Computed values

When an isolated Cu adatom on Ta(110) with 25% Bi in the top layer is calculated with r2SCAN+rVV10 (remark: the adatom is metastable, as it's lower once it enters or rearranges the surface; probably depends on the cell's size; the added element's arrangement is assumed), the shortest distance to an Ta atom at the most stable adsorption site is 2.56 Å, the height above the topmost atom of the clean surface at the most stable adsorption site is 1.01 Å, the Bader charge q in the most favorable site is -0.42 e and the unsigned Hirshfeld spin moment of the adatom in its ground-state adsorption site is 0.00 μ_B.